Compound & Space group & System & Method & Remark & Result \\
\hline
cubic Si (silicon) & #227 & pure shear stress on the (111) plane in the [11$\bar{2}$] direction & r2SCAN & - & separation of the neighboring silicon atoms pulled apart most when sheared to 0% strain 2.356 Å; separation of the neighboring silicon atoms pulled apart most when sheared to 1.4% strain 2.356 Å; separation of the neighboring silicon atoms pulled apart most when sheared to 3.5% strain 2.357 Å; separation of the neighboring silicon atoms pulled apart most when sheared to 7% strain 2.360 Å; separation of the neighboring silicon atoms pulled apart most when sheared to 10.5% strain 2.365 Å; separation of the neighboring silicon atoms pulled apart most when sheared to 14% strain 2.372 Å \\
tetragonal WSi$_{2}$ (tungsten disilicide) & #139 & C11b crystal, (110)[1$\bar{1}$1] shear loading, hydrostatic confining pressure held at 8 GPa, other stresses relaxed, stress and strain exclude the hydrostatic preload & r2SCAN & - & separation of the neighboring silicon atoms pulled apart most when sheared to 17.5% strain 2.834 Å; separation of the neighboring silicon atoms pulled apart most when sheared to 21% strain 2.886 Å; separation of the neighboring silicon atoms pulled apart most when sheared to 24.5% strain 2.933 Å; separation of the neighboring silicon atoms pulled apart most when sheared to 28% strain 2.978 Å \\
CoSi2 & Fm-3m & fluorite-type structure, under a constant hydrostatic pressure of 4 GPa, in shear on (001) along [110], other stresses relaxed, stress and strain counted from the hydrostatic state & r2SCAN & the structure may change to another form before the highest stress; past the first instability in r2SCAN & separation of the neighboring silicon atoms pulled apart most when sheared to 28% strain 2.991 Å; separation of the neighboring silicon atoms pulled apart most when sheared to 31.5% strain 3.012 Å; separation of the neighboring silicon atoms pulled apart most when sheared to 35% strain 3.030 Å; separation of the neighboring silicon atoms pulled apart most when sheared to 38.5% strain 3.044 Å; separation of the neighboring silicon atoms pulled apart most when sheared to 42% strain 3.056 Å \\
tetragonal MoSi$_{2}$ (molybdenum disilicide) & #139 & C11b structure, uniaxial strain perpendicular to (100), in-plane lattice parameters fixed & r2SCAN & - & bond length d of the most stretched Si–Si pair at a tensile strain of 0% 2.628 Å; bond length d of the most stretched Si–Si pair at a tensile strain of 1.2% 2.641 Å; bond length d of the most stretched Si–Si pair at a tensile strain of 3% 2.660 Å; bond length d of the most stretched Si–Si pair at a tensile strain of 6% 2.693 Å; bond length d of the most stretched Si–Si pair at a tensile strain of 9% 2.727 Å; bond length d of the most stretched Si–Si pair at a tensile strain of 12% 2.761 Å \\